[r2SCAN meta-GGA] Ti (P6₃/mmc, No. 194), Cl–vacancy complex, Cl in 5-fold Ti coordination (remark: not checked against measurements): binding energy of interstitial Cl to the vacancy (positive if they attract, without zero-point energy) = 1.13 eV, binding energy of interstitial Cl to the vacancy (positive if they attract, with zero-point energy) = 1.14 eV